r2SCAN+rVV10 run on 2×1 reconstruction of the Si0.5Ge0.5 (100) surface terminated with one chlorine per dimerized atom, BCl3 adsorbed, in-plane cell area 1.22 nm² (remark: not checked against measurements; one random arrangement of the alloy) finished: adsorption energy for molecular (undissociated) adsorption, negative if favorable = -0.26 eV
optB88-vdW//r2SCAN+rVV10 run on TiN(111) with NH adsorbed at full coverage in the would-be N positions of the next layer, MoO2Cl2 adsorbed, in-plane cell area 0.93 nm² (remark: not checked against measurements; crowded by its periodic images; the adsorbed molecule is an ion) finished: adsorption energy for molecular (undissociated) adsorption, negative if favorable = -1.08 eV
ωB97M-V//r2SCAN+rVV10 run on amorphous Al2O3 with 7.2 OH per nm², carrying the product of O-H* + Mo(NMe2)4 → O-Mo(NMe2)3* + HNMe2, H2 adsorbed, 1.11 nm² cell (remark: not checked against measurements; a structure isn't fully relaxed; its electronic state is in doubt; one patch of a glass that a learned potential made; the precursor's own reaction is doubtful; the slab has a lower form) finished: adsorption energy for molecular (undissociated) adsorption, negative if favorable = -0.09 eV
optB88-vdW//r2SCAN+rVV10 run on bare (001) face of TiSi2 in the C54 structure (Strukturbericht notation), tricarbonyl(trimethylenemethane)ruthenium adsorbed, in-plane cell area 1.57 nm² (remark: not checked against measurements; the slab has a lower form) finished: adsorption energy for molecular (undissociated) adsorption, negative if favorable = -2.64 eV
r2SCAN+rVV10 run on bare Ru(0001), MoCl5 adsorbed on a full inhibitor layer of 3-hexyne (bound by hexyne → C6H9* + ½ H2; 3.2 per nm²), less one molecule per cell,, 1.57 nm² cell (remark: not checked against measurements) finished: adsorption energy for molecular (undissociated) adsorption, negative if favorable = -2.78 eV
ωB97M-V//r2SCAN+rVV10 run on amorphous SiO2 with 4.1 OH per 100 Å² of surface, tetrakis(tert-butoxo)hafnium adsorbed on a full inhibitor layer of bis(dimethylamino)dimethylsilane (bound by SiMe2(NMe2)2 + H* → SiC4H12N* + C2H7N; 2.1 per nm²), less one molecule per cell,, in-plane cell area 1.45 nm² (remark: not checked against measurements; crowded by its periodic images; one patch of a glass that a learned potential made; the reference layer relaxed to a lower form; the slab has a lower form) finished: adsorption energy for molecular (undissociated) adsorption, negative if favorable = -1.25 eV
ωB97M-V//r2SCAN+rVV10 run on amorphous HfO2 with 6.7 OH per 100 Å² of surface, tetrakis(dimethylamido)hafnium adsorbed on a full inhibitor layer of hexamethyldisilazane (bound by SiMe3(NHSiMe3) + H* → SiC3H9* + SiC3H11N; 2.5 per nm²), in-plane cell area 1.19 nm² (remark: not checked against measurements; one patch of a glass that a learned potential made) finished: adsorption energy for molecular (undissociated) adsorption, negative if favorable = -0.92 eV
rev-vdW-DF2//r2SCAN+rVV10 run on amorphous TiO2 with 4.1 OH per 100 Å² of surface, bis(tert-butylimido)bis(dimethylamido)molybdenum adsorbed, in-plane cell area 1.46 nm² (remark: not checked against measurements; one patch of a glass that a learned potential made) finished: adsorption energy for molecular (undissociated) adsorption, negative if favorable = -1.41 eV
optB88-vdW//r2SCAN+rVV10 run on clean Cu(111) surface, tetrakis(dimethylamido)hafnium adsorbed on a full inhibitor layer of pivalic acid (bound by tBuCOOH → C5H9O2* + ½ H2; 3.4 per nm²), in-plane cell area 1.48 nm² (remark: not checked against measurements) finished: adsorption energy for molecular (undissociated) adsorption, negative if favorable = -0.80 eV
r2SCAN+rVV10 run on hydroxylated monoclinic ZrO2(-111), with 4.5 bridging OH per nm², carrying the product of O-H* + Ru(EtCp)2 → O-Ru(EtCp)* + EtCpH, H2 adsorbed, in-plane cell area 1.33 nm² (remark: not checked against measurements; the precursor's own reaction is doubtful) finished: adsorption energy for molecular (undissociated) adsorption, negative if favorable = -0.19 eV
HSE06-D3(BJ)//r2SCAN+rVV10 run on Ge(100)-(2×1) with two H per dimer, one on each dimer atom, SiH3Cl adsorbed, in-plane cell area 1.28 nm² (remark: not checked against measurements) finished: adsorption energy for molecular (undissociated) adsorption, negative if favorable = -0.41 eV
rev-vdW-DF2//r2SCAN+rVV10 run on clean W(110) surface, trimethylaluminium adsorbed on a full inhibitor layer of butanethiol (bound by BuSH → C4H9* + S* + ½ H2; 2.7 per nm²), in-plane cell area 1.48 nm² (remark: not checked against measurements) finished: adsorption energy for molecular (undissociated) adsorption, negative if favorable = -0.84 eV
rev-vdW-DF2//r2SCAN+rVV10 run on clean Mo(110) surface, MoO2Cl2 adsorbed on a full inhibitor layer of methanesulfonic acid (bound by MeSO3H → CH3SO3* + ½ H2; 5.9 per nm²), less one molecule per cell,, in-plane cell area 1.54 nm² (remark: not checked against measurements; the reference layer relaxed to a lower form) finished: adsorption energy for molecular (undissociated) adsorption, negative if favorable = -1.14 eV
r2SCAN+rVV10 run on β-Si3N4(0001) with 6.0 OH/nm² and 6.0 NH/nm², MoO2Cl2 adsorbed on a full inhibitor layer of (dimethylamino)trimethylsilane (bound by SiMe3(NMe2) + H* → SiC3H9* + C2H7N; 2.0 per nm²), in-plane cell area 1.50 nm² (remark: not checked against measurements; the slab has a lower form) finished: adsorption energy for molecular (undissociated) adsorption, negative if favorable = -0.40 eV
r2SCAN+rVV10 run on a-Si2N2O with mixed termination (1.7 NH2 + 3.4 OH + 3.4 NH per nm²), B2H6 adsorbed, in-plane cell area 1.18 nm² (remark: not checked against measurements; one patch of a glass that a learned potential made; the slab has a lower form) finished: adsorption energy for molecular (undissociated) adsorption, negative if favorable = -0.38 eV
HSE06-D3(BJ)//r2SCAN+rVV10 run on amorphous Ta2O5 with 4.7 OH per 100 Å² of surface, tetrakis(dimethylamido)hafnium adsorbed on a full inhibitor layer of acetic acid (bound by AcOH + OH* → C2H3O2* + H2O; 3.9 per nm²), in-plane cell area 1.27 nm² (remark: not checked against measurements; one patch of a glass that a learned potential made; the slab has a lower form) finished: adsorption energy for molecular (undissociated) adsorption, negative if favorable = -1.19 eV
r2SCAN+rVV10 run on model of the native oxide film on cobalt, wurtzite CoO(0001) with bridging OH at a surface density of 5.7 nm⁻², acetic acid adsorbed, in-plane cell area 1.40 nm² (remark: not checked against measurements) finished: adsorption energy for molecular (undissociated) adsorption, negative if favorable = -0.83 eV
r2SCAN+rVV10 run on AlN(0001) with three NH2 and one NH3 per four surface Al atoms, bis(2,4-dimethylpentadienyl)ruthenium adsorbed, in-plane cell area 1.00 nm² (remark: not checked against measurements; the polar slab has an unscreened field) finished: adsorption energy for molecular (undissociated) adsorption, negative if favorable = -0.73 eV